First-principles data

At the PET-OMat-S (machine-learned potential) level, Lu4FeZn3 (P4/mmm) shows a formation energy of -0.26 eV/atom.